First-principles data

We ran DFT (PBEsol) on GeSi5 (No. 12) (under biaxial strain of +3.6% in the (100) plane, other dimensions fixed) and found that its energy relative to the unstrained cell is 32.35 meV/atom and its mean in-plane stress, positive in tension is 6.578 GPa.
When InScN2 (No. 166) ((0001) biaxial strain, ε = -1%) is calculated with DFT (PBEsol), the energy relative to the unstrained cell is 3.330 meV/atom and the mean in-plane stress, positive in tension is -4.588 GPa.